monoclinic ordered PdPtNi₂Si₁.₅Ge₀.₅ [Pm, #6] was studied in N12 (remark: doubtful: it includes the strain energy of another functional's geometry), where its ΔHf equals -0.76 eV/atom.
La3InSn3 [C2/m] was studied in PET-OMat-S (machine-learned potential), where its softest optical mode frequency at q = 0 (negative if unstable) equals 31.71 cm-1.
Within HSE06 hybrid DFT, the hexagonal KZnSb (11-20) surface [P6₃/mmc, #194] (9.0 Å slab) is found to have a computed minimum direct band gap of 1.774 eV.
V substituting for Si in YSi2 [P6/mmm] (1 in 24) was studied in HSE06 hybrid DFT, where its density of states N(E) averaged over approximately EF ± 0.4 eV equals 0.416 states/eV per atom, its electron spin polarization in an energy window around EF equals -3.24 %, its net spin magnetization integrated over the cell equals 3.102 μ_B and its largest local magnetic moment (spin contribution) equals 2.447 μ_B.
Within HSE06 hybrid DFT, a sheet of CaSb2F12 is found to have an ionization energy of 12.50 eV.
Pb substituting for Ga in Zn3GaO4 [I-42m] (1 in 4) was studied in AM05 (remark: doubtful: it includes the strain energy of another functional's geometry), where its energy of substitution equals 1.47 eV.
Within WC, tetragonal HfWO₄ [I4₁md, #109] (remark: doubtful: it includes the strain energy of another functional's geometry) is found to have a ΔHf of -2.69 eV/atom.
Within r2SCAN meta-GGA, the rhombohedral BaSrCuGe (11-20) surface [R3m, #160] (10.8 Å slab) is found to have a work function Φ of 2.66 eV.
P substituting for C (next to 6 Ti) in Ti3NbC2N2 [R3m] (1 in 8) was studied in HSE06 hybrid DFT, where its density of states N(E) averaged over approximately EF ± 0.4 eV equals 0.272 states/eV per atom.
Within HSE06 hybrid DFT, the trigonal Co₂Ni₂Cu (10-10) surface [P-3m1, #164] (6.4 Å slab) is found to have a computed Eg of 0.00 eV.
the tetragonal Fe₃Co₄ (001) surface [I4/mmm, #139] (9.8 Å slab) was studied in EAM (force field), where its E_surf equals 2.15 J m-2.
Within DFT-LDA, orthorhombic Pt₂Al [Pnma, #62] is found to have a volume of 14.2 A^3/atom.
tetragonal ordered Sc₀.₅Ga₀.₂₅Al₀.₂₅N [I-4, #82] was studied in r2SCAN meta-GGA, where its a equals 4.691 Å and its cell length c equals 9.150 Å.
In experiments on GeSb4Te7 (amorphous), the optical gap is 0.5 eV (film, optical transmission). Within HSE06 hybrid DFT, a Ti dopant on a Ge site in hexagonal GeSb₄Te₇ (1 in every 4 substituted) (remark: doubtful: the moment doesn't fit the electron count, so bands are partly filled on this k-mesh) is found to have a computed widest gap in the density of states around EF of 0.486 eV, a computed electronic gap between occupied and empty levels of 0.000 eV, a net spin magnetization integrated over the cell of 1.5 μ_B and a largest local magnetic moment (spin contribution) of 0.936 μ_B.
Within r2SCAN+SOC, a Mo dopant on a Nb site in monoclinic Ta₆Nb₂CN₃ [P2/m, #10] (1 in every 4 substituted) is found to have a density of states N(E) averaged over approximately EF ± 0.4 eV of 0.401 states/eV per atom.
Within SevenNet-l3i5 (machine-learned potential), trigonal Ba₂Ag [P-3m1, #164] is found to have a C44 of 20.88 GPa, a Poisson's ratio (Voigt–Reuss–Hill average) of 0.432, a vL (polycrystal) of 3.461 km s⁻¹, a transverse sound velocity vt of the polycrystalline aggregate of 1.198 km s⁻¹ and a θD from the mean sound velocity of 110.3 K.